DFT results

* R-3m LaCuO2(01-12) on P-4m2 Si3Ge(110) [diamond structure (100)]: r²SCAN+rVV10 with HSE06 band edges valence band discontinuity ΔEv (positive if higher in LaCuO2) -1.85 eV, conduction band discontinuity ΔEc (positive if higher in LaCuO2) 1.14 eV
* Fm-3m CaF2(111) on Fm-3m CdF2(111): r²SCAN+rVV10 with HSE06 band edges valence band discontinuity ΔEv (positive if higher in CaF2) -0.465 eV, conduction band discontinuity ΔEc (positive if higher in CaF2) 3.80 eV [experiment: the interface of CaF2 with CdF2: conduction band offset = 2.9 eV (CaF2's edge is the higher, film, on Si(111), XPS)]
* Pnma BaCu2S2(101) on Fd-3m Si(111): r²SCAN+rVV10 with HSE06 band edges valence band discontinuity ΔEv (positive if higher in BaCu2S2) -0.690 eV, conduction band discontinuity ΔEc (positive if higher in BaCu2S2) 0.226 eV
* tetragonal GeO2(100)/CaCd2P2(0001) interface: r²SCAN+rVV10 with HSE06 band edges valence band discontinuity ΔEv (positive if higher in GeO2) -3.61 eV, conduction band discontinuity ΔEc (positive if higher in GeO2) -1.48 eV
* P63/mmc Na3Sb(10-10) on R-3c Al2O3(01-12): r²SCAN+rVV10 with HSE06 band edges valence band discontinuity ΔEv (positive if higher in Na3Sb) 4.02 eV, conduction band discontinuity ΔEc (positive if higher in Na3Sb) -3.29 eV
* ScPtSb(110)/Cu2SiS3(010) interface: r²SCAN+rVV10 with HSE06 band edges valence band discontinuity ΔEv (positive if higher in ScPtSb) 1.06 eV, conduction band discontinuity ΔEc (positive if higher in ScPtSb) -0.673 eV
* CaSnF6(01-12)/K3Sb(0001) interface: r²SCAN+rVV10 with HSE06 band edges valence band discontinuity ΔEv (positive if higher in CaSnF6) -7.50 eV, conduction band discontinuity ΔEc (positive if higher in CaSnF6) -0.397 eV
* rhombohedral InSe(0001)/PrAlO3(0001) interface: r²SCAN+rVV10 with HSE06 band edges (remark: 4f levels left out) valence band discontinuity ΔEv (positive if higher in InSe) 1.73 eV, conduction band discontinuity ΔEc (positive if higher in InSe) -2.59 eV
* R-3m Bi2Se3(0001) on P63mc CdSe(10-10): r²SCAN+rVV10 with HSE06 band edges valence band discontinuity ΔEv (positive if higher in Bi2Se3) -0.167 eV, conduction band discontinuity ΔEc (positive if higher in Bi2Se3) -1.40 eV
* Fm-3m BaO(100) on Fm-3m CaF2(110), fit 2: r²SCAN+rVV10 with HSE06 band edges valence band discontinuity ΔEv (positive if higher in BaO) 4.28 eV, conduction band discontinuity ΔEc (positive if higher in BaO) -1.99 eV
* AlP(111)A/GaAs(111)B interface, fit 3: r²SCAN+rVV10 with HSE06 band edges valence band discontinuity ΔEv (positive if higher in AlP) -1.34 eV, conduction band discontinuity ΔEc (positive if higher in AlP) -0.385 eV
* rhombohedral BaTiO3(11-20)/GaAs(110) interface: r²SCAN+rVV10 with HSE06 band edges valence band discontinuity ΔEv (positive if higher in BaTiO3) -3.60 eV, conduction band discontinuity ΔEc (positive if higher in BaTiO3) -1.24 eV